Q: What does r2SCAN give for the pyrite-type PtAs2 (100) surface?
A: The surface energy is 1.23 J/m2.